Computed values

| Compound | Space group | System | Method | Remark | Result | lab value |
|---|---|---|---|---|---|---|
| L12 FePd3 | Pm-3m | - | MS-PBEl | - | near-Fermi-level density of states (DOS, window half-width ≈ 0.4 eV) 0.814 states/eV per atom; spin polarization near EF -42.45 %; maximum spin magnetic moment on a single atom 3.456 μ_B | ordered moment = 2.73 μB (Cu3Au type, for Fe, 300 K, neutron diffraction and magnetization) |
| Y2Cr2CSi2 | C2/m | - | PBEsol+DMFT | - | max. long-lived d moment (PM state) 0.300 μ_B; largest instantaneous d-shell magnetic moment 1.987 μ_B; ratio of the quasiparticle effective mass to the band mass 1.267 | - |
| Y8GaTe4S3 | R-3m | P substituting for Te (site 1 of 2), 1 in 8 | vdW-DF2 | doubtful: it includes the strain energy of another functional's geometry | substitutional energy -0.55 eV | - |
| β-Cu4Ti (100) surface | - | t_film = 4.5 Å | HSE06 | - | near-Fermi-level density of states (DOS, window half-width ≈ 0.4 eV) 0.430 states/eV per atom | - |
| WLiNa3O5 (100) surface | P-1, #2 | t_film = 10.4 Å | GAM | doubtful: it includes the strain energy of another functional's geometry | surface energy per unit area 0.85 J/m^2 | - |
| CoPt2Cu4 | Immm | (010) surface, 9.0 Å film | r2SCAN | - | average nearest-neighbor distance ⟨dNN⟩ 2.518 Å; film thickness (nucleus to nucleus) 7.290 Å; shortest nearest-neighbor distance 2.436 Å | - |
| Sc6O5 | C2/m, #12 | - | OFR2 | - | formation energy -2.75 eV/atom | - |
| Rb5H3Cl2 | C2/m | (100) surface, 12.5 Å film | PBEsol | - | electron affinity χ 1.16 eV | - |
| TaZr5N6 | Pm, #6 | arsenic-on-nitrogen substitution (next to 1 Ta and 5 Zr), substituted fraction x = 1/12 | HSE06 | - | near-Fermi-level density of states (DOS, window half-width ≈ 0.4 eV) 0.269 states/eV per atom | - |
| MnWTa2 (001) surface | Pmma, #51 | t_film = 8.8 Å | HISS+SOC | - | calculated energy band gap 0.00 eV | - |
| PdSbF6 | Fm-3m, #225 | neutral palladium vacancy, cell size N_atoms = 32 | r2SCAN | - | average outward displacement of the defect's nearest neighbors 0.063 Å; largest displacement of a host atom 0.063 Å | - |
| AgHS | Ama2 | (110) surface, 4.3 Å film | HSE06 | - | calculated energy band gap 3.90 eV | - |
| Zr5Sb3Se | P63/mcm | P substituting for Se, 1 in 4 | HSE06 | - | near-Fermi-level density of states (DOS, window half-width ≈ 0.4 eV) 0.469 states/eV per atom | - |
| nickel difluoride | Cmmm, #65 | iron-on-nickel substitution, substituted fraction x = 1/8 | r2SCAN | - | length of lattice vector a 6.575 Å; cell length b 6.571 Å; length of lattice vector c 3.090 Å; mean dopant–neighbour distance over the 6 closest atoms 2.048 Å; volume change per atom 1.060 % | - |
| SnSi6C (010) surface | Cm, #8 | t_film = 5.5 Å | HSE06 | - | electron affinity χ 4.74 eV | - |
| AuHf | P4/nmm | neutral H interstitial, 32-atom cell, from the pure elements | r2SCAN | - | energy of formation -0.81 eV | - |